CdIn₂GeN₄ [Pmn2₁] / DFT (r2SCAN) / crystallographic density Dx 6.81 g cm⁻³ / formation energy ΔEcp relative to the most competing phases -3 meV/atom / atomization energy per atom 3.70 eV/atom
LaBi₂SbS₆ [P2₁/m] / r²SCAN+rVV10 / crystallographic density Dx 5.57 g cm⁻³ / atomization energy per atom 3.99 eV/atom
Mn₅O₈ [Pmn2₁] / r²SCAN+U / crystallographic density Dx 4.84 g cm⁻³ / formation energy ΔEcp relative to the most competing phases 9 meV/atom [experimental value: Mn5O8 (phase not stated): density 4.85 g/cm³ (293 K)]
BaIn₂Al₄Se₈ [P422] / r²SCAN+rVV10 / crystallographic density Dx 4.60 g cm⁻³ / atomization energy per atom 4.09 eV/atom
Cu₂ZnSnSe₂S₂ [Fmm2] / DFT (r2SCAN) / crystallographic density Dx 5.17 g cm⁻³ / formation energy ΔEcp relative to the most competing phases 21 meV/atom / atomization energy per atom 3.45 eV/atom
W₁₄Os₃Ir₁₅ [P2₁/m] / DFT (r2SCAN) / crystallographic density Dx 21.18 g cm⁻³ / formation energy ΔEcp relative to the most competing phases 35 meV/atom / atomization energy per atom 7.85 eV/atom / electronic density of states at the Fermi level N(EF) 0.57 per eV per atom
Be₄TeSe₃ [P3m1] / r²SCAN+rVV10 / crystallographic density Dx 4.52 g cm⁻³ / formation energy ΔEcp relative to the most competing phases 42 meV/atom / atomization energy per atom 4.05 eV/atom
Ag₁₅ScInP₁₅N₃₂ [I4̄] / r²SCANh / crystallographic density Dx 6.22 g cm⁻³ / formation energy ΔEcp relative to the most competing phases 169 meV/atom
SrLaTa₄N₈ [Amm2] / DFT (r2SCAN) / crystallographic density Dx 10.14 g cm⁻³ / atomization energy per atom 6.79 eV/atom / electronic density of states at the Fermi level N(EF) 0.072 per eV per atom
Fe₂Co₇Al₆ [R3̄m] / DFT (r2SCAN) / crystallographic density Dx 6.36 g cm⁻³ / formation energy ΔEcp relative to the most competing phases 117 meV/atom / atomization energy per atom 4.61 eV/atom / electronic density of states at the Fermi level N(EF) 0.36 per eV per atom
AuHf₇O₁₆ [P1] / DFT (r2SCAN) / crystallographic density Dx 10.54 g cm⁻³ / atomization energy per atom 7.15 eV/atom
Na₂SiTe₃ [P4₂/mcm] / DFT (r2SCAN) / crystallographic density Dx 3.36 g cm⁻³ / atomization energy per atom 2.73 eV/atom
Zn₈In₃Ga₅O₂₀ [R3m] / DFT (r2SCAN) / crystallographic density Dx 6.16 g cm⁻³ / formation energy ΔEcp relative to the most competing phases 34 meV/atom / atomization energy per atom 4.33 eV/atom
SrIr₂BeB [I4mm] / DFT (r2SCAN) / crystallographic density Dx 9.49 g cm⁻³ / formation energy ΔEcp relative to the most competing phases 10 meV/atom / atomization energy per atom 5.82 eV/atom / electronic density of states at the Fermi level N(EF) 0.21 per eV per atom
VAlB₄ [P6/mmm] / DFT (r2SCAN) / crystallographic density Dx 4.09 g cm⁻³ / formation energy ΔEcp relative to the most competing phases 39 meV/atom / electronic density of states at the Fermi level N(EF) 0.16 per eV per atom
YMg3N3 [P-31m] / DFT (r2SCAN) / crystallographic density Dx 3.60 g cm⁻³ / formation energy ΔEcp relative to the most competing phases 247 meV/atom / atomization energy per atom 4.35 eV/atom
TlAg3Zn8Al4Te16 [P-4m2] / HSEsol / crystallographic density Dx 5.56 g cm⁻³
Sr3Ca3CuNi4O15 [R3] / DFT (r2SCAN) / crystallographic density Dx 4.97 g cm⁻³ / formation energy ΔEcp relative to the most competing phases 66 meV/atom / atomization energy per atom 4.95 eV/atom
Cs₂H [P3̄m1] / r²SCAN+rVV10 / crystallographic density Dx 2.82 g cm⁻³ / atomization energy per atom 1.42 eV/atom / electronic density of states at the Fermi level N(EF) 0.436 per eV per atom
Ba₃AlO₃NHF [P2₁2₁2₁] / r²SCAN+rVV10 / crystallographic density Dx 5.48 g cm⁻³ / formation energy ΔEcp relative to the most competing phases 16 meV/atom / atomization energy per atom 5.37 eV/atom
Sn3GeS8 [P2/m] / r²SCAN+rVV10 / crystallographic density Dx 4.25 g cm⁻³ / formation energy ΔEcp relative to the most competing phases 42 meV/atom / atomization energy per atom 3.70 eV/atom
LiCa₇Fe₈Te₈O₄₈ [P1] / r²SCAN+U / crystallographic density Dx 4.62 g cm⁻³ / formation energy ΔEcp relative to the most competing phases 56 meV/atom
CuCd₂InSe₄ [Cm] / r²SCAN+rVV10 / crystallographic density Dx 5.69 g cm⁻³ / formation energy ΔEcp relative to the most competing phases 28 meV/atom / atomization energy per atom 3.13 eV/atom
ThMg2Si2 [P-3m1] / DFT (r2SCAN) / crystallographic density Dx 4.71 g cm⁻³ / atomization energy per atom 4.17 eV/atom